Simulation summary

formula, case, theory, remark, "log10 of net reaction events per site per second at 150 °C, disregarding competing reactions", "log10 of net reaction events per site per second at 250 °C, disregarding competing reactions", "log10 of net reaction events per site per second at 350 °C, disregarding competing reactions", "log10 of net reaction events per site per second at 450 °C, disregarding competing reactions"
"amorphous SiO2 with a methylated surface, used as a model of SiOCH, having 2.8 Si-CH3 and 1.4 OH per square nanometer", "reaction OH* + aniline → NHPh* + H2O, supercell area 1.45 nm², p_gas = 10 Pa", transition-state theory on r2SCAN+rVV10, this method missed its lab check on sticking probabilities; one patch of a glass that a learned potential made; the slab may have a lower form; with estimated vibrations, -11.3, -9.5, -8.2, -7.3